Cu2Al2Se3Te (C2), ε = +1.6% along [100], all other strain components zero | PBEsol | hole mass (harmonic mean over directions) 0.303 m_e
Ge3Si3N8 (Pm), -0.75% uniaxial strain along [100] | PBEsol | hole mass (harmonic mean over directions) 1.281 m_e | energy relative to the unstrained cell 0.518 meV/atom | uniaxial stress, positive in tension -1.841 GPa
InBN2 (P3m1) | PBE | hole mass (harmonic mean over directions) 0.348 m_e
ZnTe (F-43m), +2.4% biaxial strain in the (001) plane | r²SCAN | hole mass (harmonic mean over directions) 0.222 m_e | energy relative to the unstrained cell 6.667 meV/atom | mean in-plane stress, positive in tension 1.538 GPa; vs experiment: unstrained ZnTe (zincblende, F-43m): hole mass 0.6 m_e
Zr3N2O3 (Cmc21) | PBEsol | hole mass (harmonic mean over directions) 1.785 m_e
GeHf2O6 (C2) | LDA (remark: doubtful) | hole mass (harmonic mean over directions) 2.888 m_e
Pb2ZrHfO6 (P4/mmm) | PBEsol (remark: doubtful) | hole mass (harmonic mean over directions) 1.587 m_e
Ga2AsP (Cm) | rSCAN | hole mass (harmonic mean over directions) 0.218 m_e